Simulation summary

Formula	Space group	System	Method	Remark	Mean electron effective mass [electron masses]
In2Al3P2As3	R3m	-	r2SCAN meta-GGA	-	0.36
AgCu3O2	Cmce	-1% biaxial strain in the (001) plane	DFT-LDA	-	0.81
BiSH	P4/nmm	-	DFT (PBE)	-	0.17
Ti₂SSe₃	-	two-dimensional structure, on the lattice of Sn2SSe3	RPBE	-	1.01
HfZrS₄	P2/m	+2% biaxial strain in the (100) plane	r2SCAN+rVV10	doubtful	0.69
titanium orthosilicate (TiSiO₄)	P2	-	r2SCAN+D3(BJ)	doubtful	6.80
Na2PtC2	P-3m1	-	PW91	-	0.15
Ge5HfN8	Pm	-	DFT (PBEsol)	-	0.25
W₂Mo₂S₇Se	P3m1	-1% biaxial strain in the (0001) plane	GFN1-xTB (tight binding)	doubtful: it relaxed to a cell whose proportions differ from the given one's by over 8%	0.91
orthorhombic barium fluoride	-	-	DFT (PBEsol)	doubtful	0.79
Al₃B₃N₄As₂	Amm2	-	PBE+D3(BJ)	-	0.40
Hf₃ZrO₈	Amm2	-0.8% uniaxial strain along [010]	DFT (PBE)	-	0.90
Na2CO3	C2/m	-	RPBE	-	0.63
K₅CuSb₂	R3̄m	+1.2% biaxial strain in the (0001) plane	DFT (PBEsol)	-	0.19
2H-WSSe	P6₃mc	-1% biaxial strain in the (0001) plane	DFT-LDA	-	0.42
In5Ga3S8	C2	-	DFT (PBE)	-	0.32
Ba2ZnS3	Pnma	-0.5% biaxial strain in the (001) plane	DFT (PBE)	-	0.57
MgZnO2	P3m1	+1.5% biaxial strain in the (0001) plane	DFT (PBE)	-	0.27
cesium magnesium fluoride (CsMgF₃)	Pm3̄m	-	r2SCAN meta-GGA	-	0.44
rhombohedral perovskite BiAlO₃	-	-2.4% uniaxial strain along [0001]	PW91	-	0.43
zirconium titanate (ZrTiO₄)	Pmmm	+2% uniaxial strain along [001]	GLLB-SC	doubtful	1.47
MgZn2Te3	P63mc	on the lattice of CdZn2Te3	PBE+D3(BJ)	-	0.11
Li₄SrSe₂I₂	P4/mmm	+1% uniaxial strain along [110]	DFT (PBEsol)	-	0.56
Cu₃TeS₃Cl	R3m	+0.5% biaxial strain in the (11-20) plane	DFT-LDA	-	0.34